Calculated properties

transition-state theory on optB88-vdW//r2SCAN+rVV10 predicts that the reaction O-H* + LaCp3 → O-La(C5H5)2* + CpH (LaCp3 = tris(cyclopentadienyl)lanthanum) at a full inhibitor layer of aniline (bound by aniline + OH* → C6H6N* + H2O; 4.2 per nm²), less one molecule per cell, on amorphous HfO2 with 6.7 OH per nm² (1.19 nm² cell, gas at 10 Pa) (remark: not checked against measurements; a surface atom is drawn up, over an unknown barrier; an unconfirmed saddle; one patch of a glass that a learned potential made; with estimated vibrations) has a decadic logarithm of the rate coefficient in s⁻¹ for reaction out of the adsorbed state at 250 °C of -4.0. transition-state theory on optB88-vdW//r2SCAN+rVV10 predicts that the reaction Mo(cht)(CO)3 → C10H7MoO3* + H* (by C-H scission; Mo(cht)(CO)3 = tricarbonyl(cycloheptatriene)molybdenum) at a full inhibitor layer of butanal (bound by butanal → C4H7O* + ½ H2; 4.0 per nm²) on W(110) (clean surface) (1.48 nm² cell, gas at 10 Pa) (remark: not checked against measurements; with estimated vibrations) has a decadic logarithm of the rate coefficient in s⁻¹ for reaction out of the adsorbed state at 250 °C of -13.8. transition-state theory on rev-vdW-DF2//r2SCAN+rVV10 predicts that the reaction Ru(C6H6)(chd) → Ru(chd)* + C6H6* (Ru(C6H6)(chd) = (benzene)(1,3-cyclohexadiene)ruthenium) on bare Cu(111) (0.88 nm² cell, gas at 10 Pa) (remark: this method missed its lab check on sticking probabilities; from a constrained structure, not a true saddle; with estimated vibrations) has a decadic logarithm of the rate coefficient in s⁻¹ for reaction out of the adsorbed state at 250 °C of -3.5. transition-state theory on optB88-vdW//r2SCAN+rVV10 gives the reaction O-H* + Ru(EtCp)(dmpd) → O-Ru(EtCp)* + Hdmpd (Ru(EtCp)(dmpd) = (2,4-dimethylpentadienyl)(ethylcyclopentadienyl)ruthenium) at a full inhibitor layer of bis(dimethylamino)dimethylsilane (bound by SiMe2(NMe2)2 + H* → SiC4H12N* + C2H7N; 0.7 per nm²) on methylated amorphous SiO2 (a model of SiOCH), with 2.8 Si-CH3 and 1.4 OH per nm² (1.45 nm² cell, gas at 10 Pa) (remark: not checked against measurements; a spectator ligand has slipped on or left its metal; from a constrained structure, not a true saddle; one patch of a glass that a learned potential made; the slab may have a lower form; the top may be a constrained point on the way into the layer; with estimated vibrations) a decadic logarithm of the rate coefficient in s⁻¹ for reaction out of the adsorbed state at 250 °C of -1.9 and a log10 kr (reverse reaction, kr in s⁻¹) at 250 °C of 5.5. transition-state theory on optB88-vdW//r2SCAN+rVV10 predicts that the reaction [C6H6N]* + HfCp2Me2 → Me* + [C6H6N]Hf(C5H5)2Me* (HfCp2Me2 = bis(cyclopentadienyl)dimethylhafnium) at a full inhibitor layer of aniline (bound by aniline → C6H6N* + ½ H2; 1.9 per nm²) on bare Ru(0001) (1.57 nm² cell, gas at 10 Pa) (remark: not checked against measurements; from a constrained structure, not a true saddle; with estimated vibrations) has a decadic logarithm of the rate coefficient in s⁻¹ for reaction out of the adsorbed state at 250 °C of 9.9.